DFT results

When the first intermediate in the aqueous oxidation of the Si-Si bond of Si(OH)2-Si on an edge of a ten-atom cage cut from silicon and capped with H, as on a (100) face (a cluster model of silicon) by H2O2 with F⁻ (3 further explicit waters, etchant at 1 mol/L, its parts already together, multistep oxidation; at this point: adduct) is calculated with ωB97M-V/SMD//B3LYP-D4, the Wiberg index of the scissile Si–Si bond to the leaving group is 0.74, the intrinsic atomic orbital (IAO) charge on the Si center is 1.29 e, the IAO partial charge of the leaving silicon atom is -0.11 e and the Si–F Wiberg index for the newly created bond is 0.38.
We ran ωB97M-V/SMD//B3LYP-D4 on the intermediate in the aqueous oxidation of the Si-Si bond of SiH(SiH3)(OH)-SiH3 (a cluster model of silicon) by H2SO5 (3 further explicit waters, etchant at 1 mol/L, its parts already together, multistep oxidation; at this point: adduct) and found that its Wiberg index of the scissile Si–Si bond to the leaving group is 0.96, its intrinsic atomic orbital (IAO) charge on the Si center is 0.61 e and its IAO partial charge of the leaving silicon atom is 0.40 e.
When the second transition state in the aqueous cleavage of the Si-Si bond of Si(SiH3)2F-SiH3 (a cluster model of silicon) by water (helped by NH3) (3 further explicit waters, etchant at 1 mol/L, associative path; at this point: Si-Si breaks) is calculated with ωB97M-V/SMD//B3LYP-D4, the Wiberg index of the scissile Si–Si bond to the leaving group is 0.19, the intrinsic atomic orbital (IAO) charge on the Si center is 1.04 e and the IAO partial charge of the leaving silicon atom is -0.25 e.
We ran ωB97M-V/SMD//B3LYP-D4 on the transition state in the aqueous oxidation of the Si-Si bond of SiH3-SiH3 (a cluster model of silicon) by Cl2 (3 further explicit waters, etchant at 1 mol/L, one-step oxidation; at this point: Si-O forms, Si-Cl forms, Si-Si breaks, Cl-Cl breaks and 2 H transfers) and found that its Wiberg index of the scissile Si–Si bond to the leaving group is 0.79, its intrinsic atomic orbital (IAO) charge on the Si center is 0.51 e, its IAO partial charge of the leaving silicon atom is 0.33 e and its Wiberg index of the developing Si···O bond is 0.11.
We ran ωB97M-V/SMD//B3LYP-D4 on the first transition state in the aqueous oxidation of the Si-Si bond of Si(OH)3-Si(SiH3)2GeH3 (a cluster model of SiGe) by peracetic acid (3 further explicit waters, etchant at 1 mol/L, multistep oxidation; at this point: Si-O forms and H transfer) and found that its Wiberg index of the scissile Si–Si bond to the leaving group is 0.84, its intrinsic atomic orbital (IAO) charge on the Si center is 1.56 e, its IAO partial charge of the leaving silicon atom is -0.23 e and its Wiberg index of the developing Si···O bond is 0.23.
When the first transition state in the aqueous cleavage of the Si-Si bond of SiH3-SiH3 (a cluster model of silicon) by HF2⁻ (1 further explicit water, etchant at 1 mol/L, associative path; at this point: Si-F forms) is calculated with ωB97M-V/SMD//B3LYP-D4 (remark: the vibrations don't confirm a saddle), the Wiberg index of the scissile Si–Si bond to the leaving group is 0.99, the intrinsic atomic orbital (IAO) charge on the Si center is 0.52 e, the IAO partial charge of the leaving silicon atom is 0.35 e and the Wiberg index of the developing Si···F bond is 0.21.
When the intermediate in the aqueous cleavage of the Si-Si bond of Si(SiH3)F2-SiH3 (a cluster model of silicon) by F⁻ (no further explicit waters, etchant at 1 mol/L, associative path; at this point: adduct) is calculated with ωB97M-V/SMD//B3LYP-D4, the Wiberg index of the scissile Si–Si bond to the leaving group is 0.91, the intrinsic atomic orbital (IAO) charge on the Si center is 1.25 e and the IAO partial charge of the leaving silicon atom is 0.29 e.
We ran ωB97M-V/SMD//B3LYP-D4 on the first transition state in the aqueous oxidation of the Si-Si bond of SiH2F-SiH3 (a cluster model of silicon) by H2O2 with NH3 (3 further explicit waters, etchant at 1 mol/L, its parts already together, multistep oxidation; at this point: Si-O forms and 2 H transfers) and found that its Wiberg index of the scissile Si–Si bond to the leaving group is 0.95, its intrinsic atomic orbital (IAO) charge on the Si center is 0.90 e, its IAO partial charge of the leaving silicon atom is 0.33 e and its Wiberg index of the developing Si···O bond is 0.29.
When the first transition state in the aqueous cleavage of the Si-Si bond of SiHF-Si on an edge of a ten-atom cage cut from silicon and capped with H, as on a (100) face (a cluster model of silicon) by water (helped by H3PO4) (3 further explicit waters, etchant at 1 mol/L, associative path; at this point: Si-O forms and H transfer) is calculated with ωB97M-V/SMD//B3LYP-D4, the Wiberg index of the scissile Si–Si bond to the leaving group is 0.90, the intrinsic atomic orbital (IAO) charge on the Si center is 0.82 e, the IAO partial charge of the leaving silicon atom is -0.01 e and the Wiberg index of the developing Si···O bond is 0.41.
We ran ωB97M-V/SMD//B3LYP-D4 on the first transition state in the aqueous oxidation of the Si-Si bond of Si(SiH3)F2-SiH3 (a cluster model of silicon) by HO2⁻ (2 further explicit waters, etchant at 1 mol/L, multistep oxidation; at this point: Si-O forms) and found that its Wiberg index of the scissile Si–Si bond to the leaving group is 0.90, its intrinsic atomic orbital (IAO) charge on the Si center is 1.18 e, its IAO partial charge of the leaving silicon atom is 0.30 e and its Wiberg index of the developing Si···O bond is 0.13.
We ran ωB97M-V/SMD//B3LYP-D4 on the first transition state in the aqueous oxidation of the Si-Si bond of SiH(OSiH3)2-SiH3 (a cluster model of silicon's native oxide) by ClO⁻ (3 further explicit waters, etchant at 1 mol/L, multistep oxidation; at this point: Si-O forms) and found that its Wiberg index of the scissile Si–Si bond to the leaving group is 0.93, its intrinsic atomic orbital (IAO) charge on the Si center is 1.21 e, its IAO partial charge of the leaving silicon atom is 0.32 e and its Wiberg index of the developing Si···O bond is 0.17.
When the first transition state in the aqueous cleavage of the Si-Si bond of Si(OH)-Si at a corner of a ten-atom cage cut from silicon and capped with H, as on a (111) face (a cluster model of silicon) by water (helped by NH3) (3 further explicit waters, etchant at 1 mol/L, direct path with no adduct; at this point: Si-O forms, Si-Si breaks and H transfer) is calculated with ωB97M-V/SMD//B3LYP-D4, the Wiberg index of the scissile Si–Si bond to the leaving group is 0.74, the intrinsic atomic orbital (IAO) charge on the Si center is 0.74 e, the IAO partial charge of the leaving silicon atom is 0.04 e and the Wiberg index of the developing Si···O bond is 0.36.